{"compound": "CsHBr2", "space_group": "I4/mcm, no. 140", "method": "RPA@r2SCAN", "ΔEf [eV/atom]": -1.24}